DFT results

Within DFT-LDA, the (010) surface of monoclinic ZrO2 (space group P21/c) (7.9 Å film) (remark: doubtful: it includes the strain energy of another functional's geometry) is found to have a surface formation energy of 2.70 J/m^2. When ZrO2 (monoclinic, P21/c) is measured, the mean surface energy is 1.9 J/m² (surface enthalpy, derived from calorimetric data).
The (11-20) face of Ga3P2As (space group P3m1, No. 156) (5.9 Å thick) was studied in vdW-DF-cx, where its CBM depth below vacuum equals 4.77 eV.
Within MEAM (force field), the (001) face of face-centered cubic platinum (5.9 Å thick) is found to have a surface formation energy of 2.27 J/m^2. As measured, Pt (Fm-3m) has a mean surface energy of 2.28 J/m² (solid at melting point).
The neutral Se vacancy (V_Se) (site 2 of 3) in ordered WS1.25Se0.75 (space group Cm, No. 8) (24-atom supercell, referenced to the pure elements) was studied in PBE+D3(BJ), where its E_form equals 3.05 eV.
Na2SeO (space group P4/mmm, No. 123) was studied in DFT (PBE), where its formation enthalpy equals -0.78 eV atom⁻¹.
A P substitutional on C (P_C) in TiHfCN (space group R3m, No. 160) (sublattice concentration 1/7) was studied in DFT (PBEsol), where its a equals 3.164 Å, its c equals 15.38 Å, its mean dopant–neighbour distance over the 6 closest atoms equals 2.392 Å and its change in average atomic volume equals 3.465 %.
Within PBE0@PBE, the (001) surface of SnZnSi2O6 (space group C2/c) (7.7 Å film) is found to have a theoretical direct band gap of 5.031 eV.
Within r2SCAN meta-GGA, the (100) surface of SnGeO4 (space group I-4m2) (7.8 Å film) is found to have a mean nearest-neighbour (NN) spacing of 1.885 Å, a vertical distance between the film's topmost and bottommost nuclei of 6.438 Å and a minimum interatomic distance of 1.744 Å.
Within DFT (PBE), Sb substituting for W in HfWO4 (space group Cmmm) (under -1% of biaxial strain in the (001) plane ({001} on the underlying tetragonal axes), 25% Sb) (remark: doubtful) is found to have a density of states N(E) averaged over approximately EF ± 0.4 eV of 0.438 states/eV per atom.
The (100) face of Hf2CSi (space group Pmn21, No. 31) (8.0 Å thick) was studied in DFT (PBE) (remark: doubtful: it includes the strain energy of another functional's geometry), where its surface formation energy equals 2.03 J/m^2.
The (0001) face of ordered W0.25Mo0.75 (space group R-3m, No. 166) (5.5 Å thick) was studied in r2SCAN meta-GGA, where its vacuum work function equals 4.07 eV.
Within DFT (PBE), the (100) face of CSi3 (space group Fmm2, No. 42) (8.5 Å thick) is found to have a surface formation energy of 1.16 J/m^2.